Q: What does GW (G0W0@LDA) give for ordered Hf0.5Zr0.5O2 [P-4m2, no. 115]?
A: The computed band gap E_g is 6.03 eV.

Task: estimate the LAK result for CrMnPGe [Cm, no. 8] (remark: doubtful).
Answer: computed band gap E_g 0.00 eV

Task: estimate the revPBE result for β1-PdZn.
Answer: computed band gap E_g 0.00 eV

Task: estimate the RPBE result for ordered Si0.5Ge0.5O2 [P21, no. 4] (-1.5% biaxial strain in the (001) plane).
Answer: computed band gap E_g 4.42 eV